Calculations on C18Br6 (Fdd2) (at a pressure of 1.5 GPa) with r²SCAN+D3(BJ) yield a calculated energy gap of 1.52 eV. With DFT-PBEsol, we obtain for YCo3 (R-3m) a calculated energy gap of 0.00 eV. With DFT-HSE06, we obtain for Cs2NaSbO4 (I-4) (at a pressure of 0.5 GPa) a calculated energy gap of 4.54 eV. Calculations on SrIrNi (Imma) (+1.6% strain along the [100] axis, no transverse cell relaxation) with HSE12s+SOC yield a calculated energy gap of 0.00 eV.